MoTa2 in P-3m1, at the lattice parameters of NbTa2
functional: DFT (PBE)
lowest ω_opt(Γ) (< 0 if imaginary): 112.7 cm⁻¹

hcp Co, under biaxial strain of +3.6% in the (0001) plane, other dimensions fixed
functional: DFT (PBEsol)
lowest ω_opt(Γ) (< 0 if imaginary): 146.2 cm⁻¹

Mg2HfPbO6 in Amm2
functional: DFT-LDA
lowest ω_opt(Γ) (< 0 if imaginary): -158.5 cm⁻¹

ordered Mg0.5Zn0.5O in R3m, (0001) biaxial strain, ε = +1.2%
functional: DFT (r2SCAN)
lowest ω_opt(Γ) (< 0 if imaginary): 125.0 cm⁻¹
orientationally averaged electronic relative permittivity εr,∞: 3.501
directionally averaged long-wavelength refractive index: 1.871
Δn (ne − no): -0.040

4H-Ge in P6_3/mmc, under biaxial strain of -4.5% in the (0001) plane, other dimensions fixed
functional: PET-OMAD-S (machine-learned potential)
lowest ω_opt(Γ) (< 0 if imaginary): 41.55 cm⁻¹

CsCl-type TiRu, under biaxial strain of +1.6% in the (110) plane, other dimensions fixed
functional: DFT (r2SCAN)
lowest ω_opt(Γ) (< 0 if imaginary): 207.2 cm⁻¹

SrTiO3 in R3m
functional: DFT (PBE)
lowest ω_opt(Γ) (< 0 if imaginary): 122.1 cm⁻¹

GaHF2 in P4/mmm
functional: DFT (PBE)
remark: doubtful
lowest ω_opt(Γ) (< 0 if imaginary): 67.35 cm⁻¹

zinc-blende ZnSe in F-43m, +1% biaxial strain in the (001) plane
functional: DFT (PBEsol)
lowest ω_opt(Γ) (< 0 if imaginary): 205.9 cm⁻¹

Cr2Fe2C in P4/mmm
functional: MACE-MPA-0 (machine-learned potential)
lowest ω_opt(Γ) (< 0 if imaginary): -26.09 cm⁻¹

MgAg2 in Immm, -1.5% uniaxial deformation along [001]
functional: DFT (r2SCAN)
lowest ω_opt(Γ) (< 0 if imaginary): 103.9 cm⁻¹

InGaP2 in P-4m2, on the lattice of InGaAs2
functional: DFT (r2SCAN)
lowest ω_opt(Γ) (< 0 if imaginary): 89.63 cm⁻¹